DFT results

| Compound | Space group | Case | Functional | Result |
|---|---|---|---|---|
| GaSe | F-43m | - | r²SCAN-L | density of states within about 0.2 eV of the Fermi level 0.752 states/eV per atom; mean Fermi velocity 4.013 10⁵ m/s; energy relative to the I4/mmm structure 197.8 meV/atom |
| FePd₃Au | Cmcm | on the lattice of FePd3Cu | r²SCAN | density of states within about 0.2 eV of the Fermi level 0.468 states/eV per atom; spin polarisation near the Fermi level -42.75 %; largest spin moment on one atom 3.491 μB |
| Ag₂Pd₂SbAs | P4mm | on the lattice of Rh2Pd2SbAs | v2-sregTM | density of states within about 0.2 eV of the Fermi level 0.386 states/eV per atom |
| Ca₃MgSi₆ | Pm | - | r²SCAN | density of states within about 0.2 eV of the Fermi level 0.129 states/eV per atom |